DFT results

HSE06 gives TiNi14Sn (P4/mmm) a calculated band-gap energy of 0.0 eV. HSE06 gives Rb2CaBrCl3 (Immm) a calculated band-gap energy of 6.0 eV.